## UIrSi3 (space group I4mm), neutral U vacancy, 25-atom cell, from the pure elements
PBEsol results
formation enthalpy: 2.26 eV

## BaPbTi2O6 (space group Amm2), V_O^0 center (site 2 of 4), supercell of 30 atoms
r2SCANh results
calculated widest gap in the density of states around EF: 1.961 eV
calculated occupied-unoccupied gap: 0.952 eV

## ZrCoNiSn(110) surface (space group F-43m), slab thickness = 4.4 Å
r2SCAN results
E_surf: 1.49 J/m^2

## Ag7Sn (space group Fm-3m), Ge_Sn center, 1-in-4 replacement
HSE06 results
ΔE_sub: 0.56 eV